rhombohedral Li2RuNbO6 (#148); r²SCAN; heat of formation: -2.1 eV atom⁻¹
orthorhombic Pt2TiGe (#63); r²SCAN; heat of formation: -0.7 eV atom⁻¹
trigonal V8BC13H13Se16 (#143); r²SCAN; heat of formation: -0.4 eV atom⁻¹
trigonal Ta2PtSn3 (#164); r²SCAN; heat of formation: -0.2 eV atom⁻¹
orthorhombic MgZn2Be2Te5 (#17); r²SCAN+rVV10; heat of formation: -0.6 eV atom⁻¹
monoclinic SnIrO4 (#10); r²SCAN+rVV10; heat of formation: -1.4 eV atom⁻¹
tetragonal indium bismuthide (#136); r²SCAN; heat of formation: 0.0 eV atom⁻¹
tetragonal Co2PdBi (#139); r²SCAN+rVV10; heat of formation: 0.3 eV atom⁻¹
CaGeO4 (P1); r²SCAN; heat of formation: -2.0 eV atom⁻¹
BaSrTc2O6 (P63/mmc); HSE; heat of formation: -2.2 eV atom⁻¹
orthorhombic divanadium carbide (#58); r²SCAN; heat of formation: -0.6 eV atom⁻¹ [expt.: V2C (phase not stated): formation enthalpy -146 kJ/mol (298 K)]
tetragonal In2AlN2 (#119); r²SCAN; heat of formation: -0.5 eV atom⁻¹
orthorhombic ZrNbSi (#62); r²SCAN; heat of formation: -0.8 eV atom⁻¹
trigonal Cu2Co3O5 (#156); r²SCAN+U; heat of formation: -1.0 eV atom⁻¹
La3Nb2Ge2 (Pmmm); r²SCAN; heat of formation: -0.3 eV atom⁻¹
Cu9Ge (P1); r²SCAN; heat of formation: 0.0 eV atom⁻¹
rhombohedral Y2Mg3P4 (#166); r²SCAN+rVV10; heat of formation: -1.2 eV atom⁻¹
monoclinic Cu4MoO5 (#4); r²SCAN; heat of formation: -1.1 eV atom⁻¹
Mo5NiP2 (I4/mcm); r²SCAN+rVV10; heat of formation: -0.3 eV atom⁻¹
triclinic In2CrTe6 (#2); r²SCAN+rVV10; heat of formation: -0.3 eV atom⁻¹
rhombohedral SrNi4O8 (#166); HSE; heat of formation: -1.3 eV atom⁻¹
orthorhombic SbI2Cl (#62); r²SCAN+rVV10; heat of formation: -0.6 eV atom⁻¹
hexagonal CoHfO3 (#185); r²SCAN+U; heat of formation: -2.8 eV atom⁻¹
monoclinic AuSiAs (#9); r²SCAN+rVV10; heat of formation: -0.2 eV atom⁻¹